[HSE] C_O-H complex near the amorphous Al2O3/bixbyite In2O3(001) interface, 0.4 Å deep in a-Al2O3, measured from interface 1 (remark: one site in one model; a metastable level; the passivant doesn't stay bonded at the defect; a nearby site is lower; a lower state of another sort isn't counted; includes a wider rearrangement of the stack; an unsure charge correction; its depth differs with its charge; this method missed its lab check): (+7/+6) charge-transition level measured from the valence-band top of bixbyite In2O3 = 2.04 eV